compound & case & method & remark & result \\
\hline
Si$_{0.5}$Ge$_{0.5}$(100)-2×1 with one H saturating the dangling bond of each dimer atom & etch step (*Ge)2(*SiH)Ge• + SF4(g) → (*Ge)2(*SiH)GeF + SF3(g) (the dangling bond taking F from SF4), periodic slab with a lateral area of 1.22 nm² & RPBE//r2SCAN+rVV10 & r2SCAN+rVV10 missed its lab check on barriers; one random arrangement of the alloy; semilocal DFT tends to lower or remove radicals' barriers & activation barrier (from the adsorbed state) 0.52 eV; transition-state energy (relative to the separated reactants) 0.57 eV; reverse barrier (from the adsorbed products) 0.87 eV; overall barrier (largest rise from any state to a later one, desorption included) 0.57 eV \\
β-Si3N4(0001) with 6.0 NH2 and 6.0 NH per nm² & etch step (*N)2(*NH)SiF + HF(g) + H2O(g) → (*N)2SiF2···*NH2 + H2O(g) (HF adding across the Si-N back bond (to *NH), with H2O as the proton's relay; biaxially strained by -4%), 1.38 nm² cell & r2SCAN+rVV10 & this method missed its lab check on barriers; other bonds change too & activation barrier (from the adsorbed state) 1.45 eV; transition-state energy (relative to the separated reactants) -0.01 eV; reverse barrier (from an intermediate) 0.83 eV; overall barrier (largest rise from any state to a later one, desorption included) 1.68 eV \\